{"compound": "Zr₂MnCo₆Sn₃", "space_group": "Immm", "method": "r²SCAN", "remark": "without LO-TO splitting", "highest zone-center phonon [cm⁻¹]": 247}
{"compound": "SrCdSi", "space_group": "P6₃/mmc", "method": "optPBE-vdW", "formation energy [eV per atom]": -0.4}
{"compound": "MgCdCu4O6", "space_group": "Pmm2", "method": "MACE-MPA-0 (machine-learned potential)", "formation energy [eV per atom]": -1.1}
{"compound": "Zr₂Sb", "space_group": "P4/nmm", "method": "r²SCAN", "density of states within about 0.4 eV of the Fermi level [states/eV per atom]": 0.635, "highest zone-centre vibration of the computed cell [cm⁻¹]": 274.1}
{"compound": "SrMgCdSn₂", "space_group": "F222", "method": "LDA", "density of states within about 0.4 eV of the Fermi level [states/eV per atom]": 0.382}
{"compound": "LaZr2Ir2", "space_group": "I4/mmm", "system": "at 3 GPa", "method": "r²SCAN", "change in volume [%]": -2.149}
{"compound": "BaO₃", "space_group": "Aea2", "method": "r²SCAN", "hole mass (harmonic mean over directions) [m_e]": 2.427}
{"compound": "zircon LuVO₄", "system": "uniaxially strained by -1.2% along [001]", "method": "r²SCAN", "mean transverse strain [%]": 0.346}
{"compound": "KNaLiP", "space_group": "R3m", "method": "PET-OMat-S (machine-learned potential)", "shear modulus (Hill average) [GPa]": 10.70, "Young's modulus (Hill average) [GPa]": 26.53, "elastic constant C11 [GPa]": 46.94, "elastic constant C12 [GPa]": 10.83, "elastic constant C13 [GPa]": 5.52, "elastic constant C33 [GPa]": 24.56}
{"compound": "Mg₃Cd₂ZnSe₆", "space_group": "P-4m2", "method": "r²SCAN", "electron effective mass [electron masses]": 0.17}
{"compound": "CdZn₃SeTe₃", "space_group": "R3m", "method": "r²SCAN", "remark": "without LO-TO splitting", "highest zone-center phonon [cm⁻¹]": 217}
{"compound": "Cs₂ThPbSeS₃", "space_group": "Pm", "method": "r2SCANh+SOC", "computed smallest direct gap [eV]": 2.846}